First-principles data

crystal & space group & case & theory & formation energy [eV] \\
\hline
WO3 & #129 & neutral O_i, 32-atom cell, O-rich & GGA-PBEsol & 3.37 \\
YSc2InN4 & #119 & neutral V_In, 32-atom cell, from the pure elements & GGA-PBEsol & 4.51 \\